Computed values

## clean W(110), reaction [C5H14NSi]* + ZrCp(NMe2)3 → NMe2* + [C5H14NSi]Zr(C5H5)(NMe2)2* (ZrCp(NMe2)3 = (cyclopentadienyl)tris(dimethylamido)zirconium) at a full inhibitor layer of (dimethylamino)trimethylsilane (bound by SiMe3(NMe2) → SiC5H14N* + ½ H2; 2.0 per nm²), A = 1.48 nm², P = 10 Pa
transition-state theory on optB88-vdW//r²SCAN+rVV10 results
remark: not checked against measurements; from a constrained structure, not a true saddle; the final products' energy is unknown; with estimated vibrations
log10 of the net rate per site in s⁻¹ at 150 °C, ignoring competing reactions: -32.3
log10 of the net rate per site in s⁻¹ at 250 °C, ignoring competing reactions: -27.5
log10 of the net rate per site in s⁻¹ at 350 °C, ignoring competing reactions: -24.2